Calculated properties

| compound | symmetry | functional | remark | formation energy referenced to the Pmc21 phases of MgZnO2 and CdZnO2 [meV per atom] |
|---|---|---|---|---|
| MgCdZn2O4 | No. 6 | MS2 | doubtful: it includes the strain energy of another functional's geometry | 16.00 |